Simulation summary

## ordered Sn0.75Ge0.25Te2 (P2/m)
GGA-PBE results
electronic DOS in a window of about ±0.4 eV centered on the Fermi energy: 0.623 states/eV per atom

## WGeSi (I4mm)
GGA-PBEsol results
average volume per atom: 14.1 Å^3/atom